Calculated properties

DFT (r2SCAN) gives the strontium–hafnium complex (Sr_La–Hf_La) in hexagonal La₂O₃ [P3̄m1] (q = -2, 4-fold coordinated O site, host O–La bond lengths 2.37–2.45 Å) (remark: such values missed their lab check) an initial-state chemical shift of the oxygen 1s binding energy for one atom 1.3 Å from the centre of the defect, referenced to the perfect lattice of -0.17 eV, an initial-state chemical shift of the oxygen 1s binding energy for one atom 2.2 Å from the centre of the defect, referenced to the perfect lattice of 0.02 eV, an initial-state chemical shift of the oxygen 1s binding energy for one atom 2.3 Å from the centre of the defect, referenced to the perfect lattice of -0.53 eV, an initial-state chemical shift of the oxygen 1s binding energy for one atom 2.7 Å from the centre of the defect, referenced to the perfect lattice of -0.03 eV, an initial-state ΔEB(O 1s), defective minus perfect crystal, for a single atom 3.1 Å from the defect centre (lower signed value of 2 site types there) of -0.33 eV and an initial-state O 1s core-level shift (CLS, binding-energy scale) from pristine bulk for one atom in the shell 3.1 Å from the defect center, higher in value of the shell's 2 site classes of 0.06 eV.
DFT (r2SCAN) gives the gallium–gallium complex (Ga_Zr–Ga_Zr) in monoclinic ZrO₂ (in the q = -2 charge state) (remark: such values missed their lab check) an initial-state O 1s core-level shift (CLS, binding-energy scale) from pristine bulk for one atom in the shell 2.9 Å from the defect center, higher in value of the shell's 2 site classes of -0.42 eV, an initial-state chemical shift of the oxygen 1s binding energy for one atom 3.1 Å from the centre of the defect, referenced to the perfect lattice of -0.39 eV, an initial-state chemical shift of the oxygen 1s binding energy for one atom 3.3 Å from the centre of the defect, referenced to the perfect lattice of -0.97 eV, an initial-state chemical shift of the oxygen 1s binding energy for one atom 3.8 Å from the centre of the defect, referenced to the perfect lattice of -0.52 eV, an initial-state ΔEB(O 1s), defective minus perfect crystal, for a single atom 3.9 Å from the defect centre (lower signed value of 2 site types there) of -0.42 eV and an initial-state O 1s core-level shift (CLS, binding-energy scale) from pristine bulk for one atom in the shell 3.9 Å from the defect center, higher in value of the shell's 2 site classes of -0.33 eV.
DFT (r2SCAN) predicts that the zirconium–fluorine complex (Zr_Hf–F_O) in monoclinic HfO₂ [P2₁/c] (q = +1, 3-fold coordinated O site, host O–Hf bond lengths 2.04–2.14 Å) (remark: such values missed their lab check) has an initial-state chemical shift of the oxygen 1s binding energy for one atom 4.8 Å from the centre of the defect, referenced to the perfect lattice of 0.42 eV.
DFT (r2SCAN) predicts that the titanium–aluminum complex (Ti_Ga–Al_Ga) in monoclinic Ga₂O₃ (q = +1, 6-fold coordinated Ga site, host Ga–O bond lengths 1.94–2.07 Å) (remark: such values missed their lab check) has an initial-state O 1s core-level shift (CLS, binding-energy scale) from pristine bulk for one atom in the shell 3.2 Å from the defect center, higher in value of the shell's 2 site classes of 0.98 eV, an initial-state ΔEB(O 1s), defective minus perfect crystal, for a single atom 3.3 Å from the defect centre (lower signed value of 2 site types there) of 0.22 eV and an initial-state O 1s core-level shift (CLS, binding-energy scale) from pristine bulk for one atom in the shell 3.3 Å from the defect center, higher in value of the shell's 2 site classes of 0.43 eV.
DFT (r2SCAN) predicts that the calcium–carbon complex (Ca_Al–C_O) in alpha-Al₂O₃ (in the q = +1 charge state) (remark: such values missed their lab check) has an initial-state ΔEB(O 1s), defective minus perfect crystal, for a single atom 2.9 Å from the defect centre (lower signed value of 2 site types there) of 0.77 eV, an initial-state O 1s core-level shift (CLS, binding-energy scale) from pristine bulk for one atom in the shell 2.9 Å from the defect center, higher in value of the shell's 2 site classes of 0.95 eV, an initial-state chemical shift of the oxygen 1s binding energy for one atom 3.0 Å from the centre of the defect, referenced to the perfect lattice of 1.03 eV, an initial-state chemical shift of the oxygen 1s binding energy for one atom 3.2 Å from the centre of the defect, referenced to the perfect lattice of -0.53 eV, an initial-state chemical shift of the oxygen 1s binding energy for one atom 3.6 Å from the centre of the defect, referenced to the perfect lattice of -0.56 eV and an initial-state chemical shift of the oxygen 1s binding energy for one atom 3.8 Å from the centre of the defect, referenced to the perfect lattice of 0.79 eV.